When perovskite BaTiO3 with 2 Sr for Ba and 2 Hf for Ti in 8 formula units (one quasi-random cell, stress-free, space group Cm, pseudocubic axes a ≤ b ≤ c, single domain at 0 K and fixed strain) is calculated with r2SCAN+rVV10 with PBEsol's Born charges and ε∞ (remark: this method missed its lab check; the cell is polar, so this may be a frozen ferroelectric's response), the isotropic average of the static dielectric tensor is 43.7, the static dielectric tensor component εaa is 50.6, the b-axis static dielectric constant is 50.6 and the static k value in the c direction is 29.9.

We ran DFT (PBEsol) on Cd-alloyed BaZrO3 perovskite with 1 Cd on the Ba sublattice per 8 formula units (stress-free, space group Pm, pseudocubic axes a ≤ b ≤ c, single domain at 0 K and fixed strain) (remark: the same calculation in r2SCAN+rVV10 missed its lab check; the cell is polar, so this may be a frozen ferroelectric's response) and found that its isotropic average of the static dielectric tensor is 41.7, its static dielectric tensor component εaa is 43.9, its b-axis static dielectric constant is 39.5 and its static k value in the c direction is 41.6.